{"compound": "ZrNb2Mo2", "space_group": "Cmcm", "method": "DFT-r2SCAN", "lattice constant a [Å]": 3.275, "lattice constant b [Å]": 22.88, "lattice constant c [Å]": 4.737, "density [g/cm³]": 8.775, "mean distance to the nearest neighbour [Å]": 2.728, "shortest distance between two atoms [Å]": 2.699}
{"compound": "AuAg2In (100)", "space_group": "I-4m2", "system": "4.2-Å-thick slab", "method": "WC", "remark": "doubtful", "density of states within about 0.2 eV of the Fermi level [states/eV per atom]": 0.285}